At the DD-PBE0 on HSE06 geometries level, the complex formed by zirconium incorporated on the lanthanum sublattice and nitrogen incorporated on the oxygen sublattice in A-La2O3 (charge +1, spin 1/2, on the O site with 6 La at a mean 2.73 Å, about C1 symmetry, nucleus: La with 7 O at 2.35 to 2.79 Å, 4.85 Å from the atom with the most spin) (remark: this charge is never the stable one; the isotropic part lacks core polarization) shows a ¹³⁹La Fermi contact hyperfine coupling of 9.82 MHz and a lanthanum-139 axial hyperfine parameter b (with A∥ = a + 2b) of 1.48 MHz.